Calculations on gaseous BMe2(OiPr)⁺ (doublet, cation of: isopropoxydimethylborane) with ωB97X-D3(BJ) yield a center-to-ligand d_min(B–C) of 1.591 angstrom, a maximum B–C distance (central atom to ligand) of 1.743 angstrom, an interatomic distance d(B-O) of 1.275 angstrom, a θ(C–B–C) of 108 degrees, a smallest ∠(C–B–O) of 119 degrees and a largest carbon–boron–oxygen bond angle of 133 degrees.